Computed values

r2SCAN+rVV10 gives CaIn2Se4 (space group No. 66) (at 600 K) a lattice thermal conductivity within one 100 nm grain (a) of 0.92 W/(m K), a lattice thermal conductivity within one 100 nm grain (b) of 0.46 W/(m K) and a lattice thermal conductivity within one 100 nm grain (c) of 0.44 W/(m K). r2SCAN+U gives BaCrP2O7 (space group No. 2) (at 300 K) a lattice thermal conductivity within one 100 nm grain (a) of 3.0 W/(m K), a lattice thermal conductivity within one 100 nm grain (b) of 0.90 W/(m K) and a lattice thermal conductivity within one 100 nm grain (c) of 1.4 W/(m K). r²SCAN predicts that Ga3SiCN3 (space group No. 6) (at 600 K) has a lattice thermal conductivity within one 100 nm grain (a) of 15 W/(m K), a lattice thermal conductivity within one 100 nm grain (b) of 26 W/(m K) and a lattice thermal conductivity within one 100 nm grain (c) of 17 W/(m K). r²SCAN gives aluminium selenite (Al2(SeO3)3) (space group No. 176) (at 300 K) a lattice thermal conductivity within one 100 nm grain (a) of 1.9 W/(m K), a lattice thermal conductivity within one 100 nm grain (b) of 1.9 W/(m K) and a lattice thermal conductivity within one 100 nm grain (c) of 7.8 W/(m K). r²SCAN predicts that Li2PdP2O7 (space group No. 74) (at 600 K) has a lattice thermal conductivity within one 100 nm grain (a) of 1.8 W/(m K), a lattice thermal conductivity within one 100 nm grain (b) of 2.9 W/(m K) and a lattice thermal conductivity within one 100 nm grain (c) of 1.4 W/(m K). r²SCAN gives SnRuSbO6 (space group No. 102) (at 600 K) a lattice thermal conductivity within one 100 nm grain (a) of 8.9 W/(m K), a lattice thermal conductivity within one 100 nm grain (b) of 8.9 W/(m K) and a lattice thermal conductivity within one 100 nm grain (c) of 10 W/(m K). r2SCAN+rVV10 predicts that ScAgPo2 (space group No. 164) (at 300 K) has a lattice thermal conductivity within one 100 nm grain (a) of 0.83 W/(m K), a lattice thermal conductivity within one 100 nm grain (b) of 0.83 W/(m K) and a lattice thermal conductivity within one 100 nm grain (c) of 0.87 W/(m K). r2SCAN+U predicts that MnGeTeO6 (space group No. 149) (at 600 K) has a lattice thermal conductivity within one 100 nm grain (a) of 4.8 W/(m K), a lattice thermal conductivity within one 100 nm grain (b) of 4.8 W/(m K) and a lattice thermal conductivity within one 100 nm grain (c) of 2.4 W/(m K). r2SCAN+rVV10 predicts that KSnSb (space group No. 186) (at 600 K) has a lattice thermal conductivity within one 100 nm grain (a) of 0.92 W/(m K), a lattice thermal conductivity within one 100 nm grain (b) of 0.92 W/(m K) and a lattice thermal conductivity within one 100 nm grain (c) of 0.64 W/(m K). r²SCAN predicts that K3Tl3SnO8 (space group R-3m) (at 300 K) has a lattice thermal conductivity within one 100 nm grain (a) of 3.0 W/(m K), a lattice thermal conductivity within one 100 nm grain (b) of 3.0 W/(m K) and a lattice thermal conductivity within one 100 nm grain (c) of 1.3 W/(m K). r2SCAN+rVV10 predicts that Ba2ScGaS5 (space group Cmc21) (at 300 K) has a lattice thermal conductivity within one 100 nm grain (a) of 3.6 W/(m K), a lattice thermal conductivity within one 100 nm grain (b) of 0.88 W/(m K) and a lattice thermal conductivity within one 100 nm grain (c) of 1.2 W/(m K). r2SCAN+U predicts that TaVO4 (space group No. 109) (at 600 K) has a lattice thermal conductivity within one 100 nm grain (a) of 4.1 W/(m K), a lattice thermal conductivity within one 100 nm grain (b) of 4.1 W/(m K) and a lattice thermal conductivity within one 100 nm grain (c) of 3.9 W/(m K). r²SCAN predicts that K2Cu3P4O12F4 (space group No. 14) (at 300 K) has a lattice thermal conductivity within one 100 nm grain (a) of 0.82 W/(m K), a lattice thermal conductivity within one 100 nm grain (b) of 1.0 W/(m K) and a lattice thermal conductivity within one 100 nm grain (c) of 0.55 W/(m K). r²SCAN predicts that TiSn9O20 (space group No. 12) (at 300 K) has a lattice thermal conductivity within one 100 nm grain (a) of 14 W/(m K), a lattice thermal conductivity within one 100 nm grain (b) of 13 W/(m K) and a lattice thermal conductivity within one 100 nm grain (c) of 12 W/(m K). r²SCAN gives NaGdMgWO6 (space group P21) (at 300 K) a lattice thermal conductivity within one 100 nm grain (a) of 2.7 W/(m K), a lattice thermal conductivity within one 100 nm grain (b) of 2.9 W/(m K) and a lattice thermal conductivity within one 100 nm grain (c) of 2.3 W/(m K). r2SCAN+rVV10 gives K2MgZn2Se4 (space group No. 12) (at 300 K) a lattice thermal conductivity within one 100 nm grain (a) of 0.67 W/(m K), a lattice thermal conductivity within one 100 nm grain (b) of 1.1 W/(m K) and a lattice thermal conductivity within one 100 nm grain (c) of 0.50 W/(m K). r²SCAN gives SrAg(SeO3)2 (space group No. 15) (at 300 K) a lattice thermal conductivity within one 100 nm grain (a) of 1.2 W/(m K), a lattice thermal conductivity within one 100 nm grain (b) of 2.3 W/(m K) and a lattice thermal conductivity within one 100 nm grain (c) of 1.9 W/(m K). r²SCAN gives C14 Laves phase TaCo2 (at 300 K) (remark: metallic, and in good metals electrons carry most of the heat; the lattice part leaves out scattering by electrons, so may be too high) a lattice thermal conductivity within one 100 nm grain (a) of 5.4 W/(m K), a lattice thermal conductivity within one 100 nm grain (b) of 5.4 W/(m K) and a lattice thermal conductivity within one 100 nm grain (c) of 5.9 W/(m K). r²SCAN gives InGeO3 (space group No. 162) (at 600 K) a lattice thermal conductivity within one 100 nm grain (a) of 5.6 W/(m K), a lattice thermal conductivity within one 100 nm grain (b) of 5.6 W/(m K) and a lattice thermal conductivity within one 100 nm grain (c) of 3.1 W/(m K). r²SCAN gives Sr2SnO2Se2 (space group No. 12) (at 300 K) a lattice thermal conductivity within one 100 nm grain (a) of 2.8 W/(m K), a lattice thermal conductivity within one 100 nm grain (b) of 3.5 W/(m K) and a lattice thermal conductivity within one 100 nm grain (c) of 1.9 W/(m K). r2SCAN+rVV10 predicts that ordered CdTe0.5S0.5 (space group No. 160) (at 300 K) has a lattice thermal conductivity within one 100 nm grain (a) of 2.4 W/(m K), a lattice thermal conductivity within one 100 nm grain (b) of 2.4 W/(m K) and a lattice thermal conductivity within one 100 nm grain (c) of 1.7 W/(m K). r²SCAN gives BaMgAsF (space group No. 129) (at 600 K) a lattice thermal conductivity within one 100 nm grain (a) of 2.5 W/(m K), a lattice thermal conductivity within one 100 nm grain (b) of 2.5 W/(m K) and a lattice thermal conductivity within one 100 nm grain (c) of 0.77 W/(m K). r²SCAN gives praseodymium orthophosphate (PrPO4) (space group No. 14) (at 300 K) a lattice thermal conductivity within one 100 nm grain (a) of 3.5 W/(m K), a lattice thermal conductivity within one 100 nm grain (b) of 2.6 W/(m K) and a lattice thermal conductivity within one 100 nm grain (c) of 3.1 W/(m K). r²SCAN gives LaHfTaO6 (space group No. 163) (at 300 K) a lattice thermal conductivity within one 100 nm grain (a) of 3.7 W/(m K), a lattice thermal conductivity within one 100 nm grain (b) of 3.7 W/(m K) and a lattice thermal conductivity within one 100 nm grain (c) of 2.9 W/(m K).